DFT results

According to OFR2, Co<sub>3</sub>PdTe<sub>8</sub> (C2/m) (+1.6% uniaxial strain parallel to [010]) has a density of states N(E) averaged over approximately E<sub>F</sub> ± 0.4 eV of 0.533 states/eV per atom.

At the PBEsol+SOC level, ZrCo<sub>6</sub>Si<sub>6</sub> (P6/mmm) (under +1.12% shear between [1-100] and [0001]) shows a density of states N(E) averaged over approximately E<sub>F</sub> ± 0.4 eV of 0.645 states/eV per atom.